Formula  Symmetry  System  Method  Remark  Result
cubic TiN  Fm-3m  titanium vacancy (V_Ti) diffusion, diffusion of the material's own atoms  r²SCAN  -  relaxation volume (in the lowest state) -3.1 Å³; relaxation volume (at the transition state) 3.3 Å³
bixbyite In2O3  Ia-3  point defect Au_In, charge-state-specific ground-state geometry  r²SCAN  not checked against measurements  relaxation volume (charge +2, Fermi level at the valence band top) -1.4 Å³; relaxation volume (charge +2, Fermi level at the conduction band bottom) 9.4 Å³; slope of the formation energy with tensile biaxial strain in the (001) plane (charge +2, Fermi level at the valence band top) 15 meV/%; slope of the formation energy with tensile strain under uniaxial stress along [110] (charge +2, Fermi level at the valence band top, minimum over orientations) -5 meV/%; slope of the formation energy with tensile strain under uniaxial stress along [110] (charge +2, Fermi level at the valence band top, maximum over orientations) 16 meV/%
HfZrO4  Pc  Ti on Hf's site next to interstitial H, an ordered alloy, in its lowest form at each charge  HSE06  not checked against measurements  relaxation volume (charge 0) -0.3 Å³
wurtzite AlN  -  H_i–N_i complex, charge-state-specific ground-state geometry  HSE06  not checked against measurements  relaxation volume (charge -2, Fermi level at the valence band top) 13.1 Å³; relaxation volume (charge -2, Fermi level at the conduction band bottom) -0.9 Å³; slope of the formation energy with tensile biaxial strain in the (001) plane (charge -2, Fermi level at the valence band top) -474 meV/%; slope of the formation energy with tensile strain under uniaxial stress along [100] (charge -2, Fermi level at the valence band top, minimum over orientations) -169 meV/%; slope of the formation energy with tensile strain under uniaxial stress along [100] (charge -2, Fermi level at the valence band top, maximum over orientations) -167 meV/%
cassiterite (SnO2)  -  V_Sn–H_i complex, charge-state-specific ground-state geometry  DD-r2SCAN  not checked against measurements  relaxation volume (charge -2, Fermi level at the valence band top) 6.5 Å³; relaxation volume (charge -2, Fermi level at the conduction band bottom) -10.7 Å³
anatase TiO2  I41/amd  Mg on Ti's site next to N on O's site, in its lowest form at each charge  DD-r2SCAN  not checked against measurements  relaxation volume (charge 0) 11.8 Å³
4H-SiC  -  point defect Be_C, charge-state-specific ground-state geometry  DD-r2SCAN  the same atoms are lower as another defect; not checked against measurements  relaxation volume (charge -2, Fermi level at the valence band top) 11.0 Å³; relaxation volume (charge -2, Fermi level at the conduction band bottom) 10.0 Å³; slope of the formation energy with tensile biaxial strain in the (001) plane (charge -2, Fermi level at the valence band top) -230 meV/%; slope of the formation energy with tensile strain under uniaxial stress along [100] (charge -2, Fermi level at the valence band top) -92 meV/%
m-HfO2  -  point defect H_i, in the lowest-energy configuration along its migration path  HSE06  a rival form or path lies close; not checked against measurements  relaxation volume (charge +1, Fermi level at the valence band top) 0.7 Å³; relaxation volume (charge +1, Fermi level at the conduction band bottom) 0.8 Å³
alpha-Al2O3  R-3c  C on Al's site next to C on Al's site, in its lowest form at each charge  HSEsol  not checked against measurements  relaxation volume (charge +3, Fermi level at the valence band top) 4.6 Å³; relaxation volume (charge +3, Fermi level at the conduction band bottom) 28.4 Å³
CoSi  P213  interstitial N  r²SCAN  it's magnetic in only some functionals  relaxation volume (216-site supercell) 10.9 Å³; distance from the defect atom to the nearest Si atom 1.69 Å; Bader charge of the N defect atom -2.02 e
beta-Ga2O3  -  point defect S_O, charge-state-specific ground-state geometry  DD-r2SCAN  not checked against measurements  relaxation volume (charge +2, Fermi level at the valence band top) 10.6 Å³; relaxation volume (charge +2, Fermi level at the conduction band bottom) 24.9 Å³; slope of the formation energy with tensile biaxial strain in the (001) plane (charge +2, Fermi level at the valence band top) -95 meV/%; slope of the formation energy with tensile strain under uniaxial stress along [100] (charge +2, Fermi level at the valence band top) 37 meV/%
diamond cubic Si  Fd-3m  interstitial Sc, in its lowest form at each charge  DD-r2SCAN  the spin is unsure  relaxation volume (charge 0) 11.3 Å³; slope of the formation energy with tensile biaxial strain in the (001) plane (charge 0) -88 meV/%; slope of the formation energy with tensile strain under uniaxial stress along [110] (charge 0) -41 meV/%